r2SCAN predicts that In4N3As (P3m1) (-1.2% uniaxial strain along [0001]) has a cell length a of 3.702 Å, a c-axis length of 12.24 Å, a crystal density of 6.586 g/cc, a mean nearest-neighbor separation of 2.216 Å and a mean lateral strain ε_lat of 0.341 %.
r2SCAN gives BaAuZnGa2 (I-4m2, no. 119) a cell length a of 4.608 Å, a c-axis length of 10.58 Å, a crystal density of 7.965 g/cc and a mean nearest-neighbor separation of 2.819 Å.
r2SCAN predicts that LuWO4 (P2/c) has a cell length a of 5.049 Å, a b-axis length of 5.501 Å, a c-axis length of 5.142 Å, a crystal density of 9.927 g/cc, a mean nearest-neighbor separation of 1.955 Å and a cell angle beta (conventional cell) of 97.93 deg.
r2SCAN predicts that SnGeSi6 (P-42m, no. 111) (-2.4% biaxial strain in the (001) plane) has a cell length a of 5.470 Å, a c-axis length of 5.711 Å, a crystal density of 3.497 g/cc, a mean nearest-neighbor separation of 2.381 Å, a shortest Ge–neighbor distance in the first coordination shell of 2.399 Å and a longest Ge–X distance (X = first-shell neighbor) of 2.399 Å.
r2SCAN+D3(BJ) gives ZrAuCl6 (P-1) (-1% biaxial strain in the (010) plane) a cell length a of 5.935 Å, a b-axis length of 6.473 Å, a c-axis length of 6.550 Å, a crystal density of 4.185 g/cc, a mean nearest-neighbor separation of 2.417 Å and a shortest Au–neighbor distance in the first coordination shell of 2.425 Å.
r2SCAN predicts that CsNa2BiBr6 (R3) has a cell length a of 7.667 Å, a c-axis length of 20.92 Å, a crystal density of 4.058 g/cc, a mean nearest-neighbor separation of 2.963 Å, a shortest Na–neighbor distance in the first coordination shell of 2.941 Å and a longest Na–X distance (X = first-shell neighbor) of 3.074 Å.
r2SCAN predicts that MgCdS2 (R3m, no. 160) (at 3 GPa) has a cell length a of 4.019 Å, a c-axis length of 19.67 Å, a crystal density of 3.636 g/cc, a mean nearest-neighbor separation of 2.434 Å, a shortest S–neighbor distance in the first coordination shell of 2.404 Å and a longest S–X distance (X = first-shell neighbor) of 2.510 Å.
r2SCAN gives phi-AgIn2 (I4/mcm, no. 140) (at 1 GPa) a cell length a of 6.820 Å, a c-axis length of 5.701 Å, a crystal density of 8.455 g/cc, a mean nearest-neighbor separation of 2.915 Å, a shortest In–neighbor distance in the first coordination shell of 2.947 Å and a longest In–X distance (X = first-shell neighbor) of 2.989 Å. In the lab, AgIn2 (CuAl2 type, I4/mcm) at ambient pressure shows a = 6.883, c = 5.615 Å.
r2SCAN gives AuCuIn4 (P4/mmm, no. 123) (-0.5% biaxial strain in the (110) plane) a cell length a of 4.535 Å, a c-axis length of 6.475 Å, a crystal density of 8.976 g/cc, a mean nearest-neighbor separation of 2.756 Å, a shortest Au–neighbor distance in the first coordination shell of 2.832 Å and a longest Au–X distance (X = first-shell neighbor) of 2.832 Å.
r2SCAN predicts that Pt2P3N (P21, no. 4) (-1.5% uniaxial strain along [010]) has a cell length a of 5.544 Å, a b-axis length of 5.454 Å, a c-axis length of 5.587 Å, a crystal density of 9.773 g/cc, a mean nearest-neighbor separation of 2.036 Å and a shortest Pt–neighbor distance in the first coordination shell of 2.307 Å.
r2SCAN predicts that Ba5SSe4 (Immm) (+2.4% uniaxial strain along [010]) has a cell length a of 4.651 Å, a b-axis length of 6.766 Å, a c-axis length of 23.27 Å, a crystal density of 4.691 g/cc, a mean nearest-neighbor separation of 3.276 Å and a shortest S–neighbor distance in the first coordination shell of 3.231 Å.
r2SCAN predicts that Ba2PdSe (R-3m, no. 166) has a cell length a of 4.635 Å, a c-axis length of 23.01 Å, a crystal density of 5.354 g/cc and a mean nearest-neighbor separation of 3.286 Å.
r2SCAN gives RbMgSb (P4/nmm, no. 129) a cell length a of 4.889 Å, a c-axis length of 8.570 Å, a crystal density of 3.754 g/cc, a mean nearest-neighbor separation of 3.198 Å and a mean separation ⟨d⟩ between rubidium and its 9 closest neighbors of 3.823 Å.
r2SCAN gives ZrVAu (P4/nmm) (at 2.5 GPa) a cell length a of 3.351 Å, a c-axis length of 9.349 Å, a crystal density of 10.73 g/cc, a mean nearest-neighbor separation of 2.776 Å and an average Au-site bond length (12 nearest neighbors) of 2.998 Å.
PBEsol gives BaCN2 (C2/m, no. 12) a cell length a of 7.366 Å, a b-axis length of 4.253 Å, a c-axis length of 5.640 Å, a crystal density of 3.702 g/cc, a mean nearest-neighbor separation of 1.624 Å and a mean separation ⟨d⟩ between barium and its 6 closest neighbors of 2.778 Å. In the lab, BaCN2 (orthorhombic, Pn21a or Pnma) shows a density of 3.11 g/cm³ (single crystal, X-ray density, X-ray diffraction).
r2SCAN gives KLuTe2 (R-3m, no. 166) a cell length a of 4.415 Å, a c-axis length of 24.49 Å, a crystal density of 5.655 g/cc, a mean nearest-neighbor separation of 3.165 Å and a mean separation ⟨d⟩ between lutetium and its 6 closest neighbors of 3.052 Å.
r2SCAN predicts that LiLuTe2 (R-3m, no. 166) has a cell length a of 4.275 Å, a c-axis length of 21.14 Å, a crystal density of 6.506 g/cc and a mean nearest-neighbor separation of 3.029 Å.
r2SCAN gives Sc4TiO8 (C2/m, no. 12) (-0.75% biaxial strain in the (010) plane) a cell length a of 11.88 Å, a b-axis length of 3.120 Å, a c-axis length of 10.05 Å, a crystal density of 3.777 g/cc, a mean nearest-neighbor separation of 1.990 Å and a shortest O–neighbor distance in the first coordination shell of 1.965 Å.
r2SCAN predicts that MgNi3B (Pm-3m, no. 221) has a cell length a of 3.826 Å, a crystal density of 6.264 g/cc and a mean nearest-neighbor separation of 2.071 Å.
PBEsol gives TaRu3Ge2 (P4/mmm, no. 123) (-0.8% uniaxial strain along [001]) a cell length a of 3.001 Å, a c-axis length of 9.377 Å, a crystal density of 12.37 g/cc, a mean nearest-neighbor separation of 2.601 Å, a shortest Ge–neighbor distance in the first coordination shell of 2.564 Å and a longest Ge–X distance (X = first-shell neighbor) of 2.607 Å.
r2SCAN predicts that InAl2NAs2 (P3m1, no. 156) (+1.5% biaxial strain in the (0001) plane) has a cell length a of 3.917 Å, a c-axis length of 9.300 Å, a crystal density of 4.471 g/cc, a mean nearest-neighbor separation of 2.224 Å, a shortest As–neighbor distance in the first coordination shell of 2.419 Å and a longest As–X distance (X = first-shell neighbor) of 2.627 Å.
r2SCAN predicts that Hf2GaN (P63/mmc, no. 194) has a cell length a of 3.205 Å, a c-axis length of 13.83 Å, a crystal density of 11.90 g/cc, a mean nearest-neighbor separation of 2.398 Å, a shortest Hf–neighbor distance in the first coordination shell of 2.240 Å and a longest Hf–X distance (X = first-shell neighbor) of 2.240 Å.
r2SCAN gives In4As2PSb (I-4) a cell length a of 6.170 Å, a c-axis length of 12.33 Å, a crystal density of 5.392 g/cc, a mean nearest-neighbor separation of 2.631 Å, a shortest In–neighbor distance in the first coordination shell of 2.589 Å and a longest In–X distance (X = first-shell neighbor) of 2.792 Å.
r2SCAN+rVV10 predicts that CaTlSCl (R3m, no. 160) has a cell length a of 4.041 Å, a c-axis length of 23.31 Å, a crystal density of 4.716 g/cc and a mean nearest-neighbor separation of 2.835 Å.
r2SCAN gives Cu2HgSiSeTe3 (Cm, no. 8) a cell length a of 8.556 Å, a b-axis length of 8.584 Å, a c-axis length of 7.162 Å, a crystal density of 6.380 g/cc, a mean nearest-neighbor separation of 2.493 Å and a cell angle beta (conventional cell) of 126.0 deg.
r2SCAN predicts that SrIrGe3 (Fmm2, no. 42) has a cell length a of 6.324 Å, a b-axis length of 6.338 Å, a c-axis length of 10.10 Å, a crystal density of 8.164 g/cc, a mean nearest-neighbor separation of 2.608 Å and a mean separation ⟨d⟩ between strontium and its 17 closest neighbors of 3.396 Å.
PBEsol predicts that VCo3Al2 (P4/mmm) (+1.2% uniaxial strain along [001]) has a cell length a of 2.808 Å, a c-axis length of 8.725 Å, a crystal density of 6.800 g/cc, a mean nearest-neighbor separation of 2.446 Å, a shortest Co–neighbor distance in the first coordination shell of 2.443 Å and a longest Co–X distance (X = first-shell neighbor) of 2.940 Å.
r2SCAN gives LaAlSe2 (P21/m, no. 11) a cell length a of 6.022 Å, a b-axis length of 4.164 Å, a c-axis length of 8.342 Å, a crystal density of 5.478 g/cc, a mean nearest-neighbor separation of 2.679 Å and a cell angle beta (conventional cell) of 110.2 deg.
HSE06 predicts that Ba2WMoO8 (I-4, no. 82) has a cell length a of 5.639 Å, a c-axis length of 12.77 Å, a crystal density of 5.582 g/cc, a mean nearest-neighbor separation of 1.933 Å and a mean separation ⟨d⟩ between barium and its 8 closest neighbors of 2.783 Å.
r2SCAN gives Hf2ZrIr6Pt3 (C2/m, no. 12) (-0.75% biaxial strain in the (001) plane) a cell length a of 9.573 Å, a b-axis length of 5.597 Å, a c-axis length of 6.891 Å, a crystal density of 19.67 g/cc, a mean nearest-neighbor separation of 2.770 Å and a shortest Zr–neighbor distance in the first coordination shell of 2.772 Å.
r2SCAN predicts that Mg4Pt3AuGa2 (C2, no. 5) (+1% biaxial strain in the (001) plane) has a cell length a of 8.955 Å, a b-axis length of 5.537 Å, a c-axis length of 8.221 Å, a crystal density of 9.447 g/cc, a mean nearest-neighbor separation of 2.607 Å and a shortest Mg–neighbor distance in the first coordination shell of 2.767 Å.
r2SCAN predicts that MgZnTe2 (P-4m2, no. 115) (-2.4% uniaxial strain along [001]) has a cell length a of 4.471 Å, a c-axis length of 6.185 Å, a crystal density of 4.631 g/cc, a mean nearest-neighbor separation of 2.694 Å, a shortest Te–neighbor distance in the first coordination shell of 2.669 Å and a longest Te–X distance (X = first-shell neighbor) of 2.769 Å.